α-cristobalite SiO2(101) with 4.9 single silanols per nm², reaction In-O-H* + SiH3(NiPr2) → In-O-SiH3* + HNiPr2 (next cycle's ligand exchange; following O-H* + InMe3 → O-InMe2* + CH4 and then O-InMe2* + H2O → O-InMe(OH)* + CH4 and then O-InMe(OH)* + H2O → O-In(OH)2* + CH4; the grafted In is bonded to one O and one OH of the surface), 1.63 nm² cell by RPBE//r2SCAN+rVV10 (remark: not checked against measurements; the starting surface has a lower form) => adsorption energy before reaction (negative if bound) 0.75 eV
H-terminated Ge(100)-(2×1) (one H per dimer atom), etch step (*Ge)2(*GeH)Ge• + PF5(g) → (*Ge)2(*GeH)GeF + PF4(g) (the dangling bond taking F from PF5), 1.28 nm² cell by HSE06-D3(BJ)//r2SCAN+rVV10 (remark: not checked against measurements; a state is metallic, and so sensitive to the k-mesh; its electronic state is in doubt) => adsorption energy before reaction (negative if bound) -0.21 eV
β-Si₃N₄(0001) terminated with 6.0 NH₂ and 6.0 NH groups per nm², reaction N-H* + SiH3Me → N-SiH2Me* + H2 (first ligand exchange), 1.50 nm² cell by r2SCAN+rVV10 (remark: not checked against measurements) => adsorption energy before reaction (negative if bound) -0.30 eV, reaction energy (from the separated reactants to the separated products) -0.68 eV, reaction energy (from the separated reactants to the adsorbed products, before desorption) -0.70 eV, desorption energy of the gaseous product 0.02 eV
H-terminated Si(100)-(2×1) with one H per dimer atom, reaction Si-H* + Al(NMe2)3 → Si-Al(NMe2)2* + HNMe2 (ligand exchange on a hydrogen-ended surface), 1.18 nm² cell by RPBE//r2SCAN+rVV10 (remark: not checked against measurements) => adsorption energy before reaction (negative if bound) 0.49 eV, reaction energy (from the separated reactants to the separated products) 0.47 eV, reaction energy (from the separated reactants to the adsorbed products, before desorption) 0.00 eV, desorption energy of the gaseous product 0.47 eV
clean monoclinic ZrO₂(001) surface, etch step *ZrBr2 + HBr(g) → *ZrBr2-Br + H (on 1 O), where Br is shared with Zr (HBr splitting its H-Br bond; once the site has reacted with 2 HBr), 1.07 nm² cell by r2SCAN+rVV10 (remark: not checked against measurements; the surface is metastable, as it has a lower form) => adsorption energy before reaction (negative if bound) -0.49 eV
bare (101̄0)-oriented AlN substrate, etch step *AlCl + Cl2(g) → *AlCl-Cl + Cl (on 1 Al), where Cl is shared with Al (Cl2 splitting its Cl-Cl bond; once the site has reacted with 1 Cl2), 0.93 nm² cell by r2SCAN+rVV10 (remark: not checked against measurements) => adsorption energy before reaction (negative if bound) -1.12 eV
bare amorphous HfO2, ligand transfer O* + BBr3 → O-BBr2* + Br*, which hands Br to a top Hf atom (originally bonded to 5 O), 1.19 nm² cell by rev-vdW-DF2//r2SCAN+rVV10 (remark: not checked against measurements; one patch of a glass that a learned potential made) => adsorption energy before reaction (negative if bound) -2.13 eV, reaction energy (from the separated reactants to the product) -3.17 eV
F-terminated α-Al₂O₃(0001) (10.2 F/nm²), ligand transfer F* + SiHCl(CH3)2 → H* + SiFCl(CH3)2, which hands H to a top Al atom (originally bonded to 2 O and 2 F), 1.37 nm² cell by r2SCAN+rVV10 (remark: not checked against measurements; the starting site has a lower form) => adsorption energy before reaction (negative if bound) -0.50 eV, reaction energy (from the separated reactants to the separated products) 0.26 eV, reaction energy (from the separated reactants to the adsorbed products, before desorption) -0.28 eV, desorption energy of the gaseous product 0.54 eV